DFT results

## the fourth intermediate in the aqueous cleavage of the Si-N bond of Si(NH2)2(OH)-NHSiH3 (a cluster model of silicon nitride) by HF, 3 further explicit waters, etchant at 1 mol/L, associative path; at this point: adduct
B3LYP-D4/C-PCM results
r(Si–N_leaving): 1.783 Å
length of the new Si-F bond: 1.741 Å
angle θ between the newly formed bond and the bond to the leaving group (LG): 179 degrees

## reaction Mo(CH2CHCH2)Cp(CO)2* → Mo(CH2CHCH2)Cp(CO)* + CO* on Mo(110) precovered with 11.4 H per nm², slab cell with a surface area of 1.75 nm²
optB88-vdW//rev-vdW-DF2 results
remark: the same calculation in rev-vdW-DF2 missed its lab check on clean surfaces' barriers; no saddle, as the path falls straight to the products
E$_{max}$ of the proposed path vs. gas-phase reactant: -2.86 eV

## β-gallia (C2/m), point defect Fe$_{Ga}$, charge +1, spin 2, on the Ga site with 6 O at a mean 2.00 Å, about C1 symmetry, nucleus: Fe with 6 O at 1.84 to 2.16 Å, part of the defect and with the most spin
r²SCAN on HSE06 geometries results
remark: the ground state is unsure
Voronoi spin population of the atom: 3.445 electrons

## Zr substituting for Al at the Σ5 (210)[001] symmetric tilt grain boundary in NiAl with the CsCl structure, solute concentration at the boundary of 1 atom/0.73 nm²
GGA-PBEsol results
remark: not checked against measurements
E$_{seg}$,min (from a substitutional site in bulk NiAl, negative if bound): -1.29 eV